[HSE] Sc3Ir2Ag in P4/mmm (remark: without LO-TO splitting): ω_max(Γ) = 339 1/cm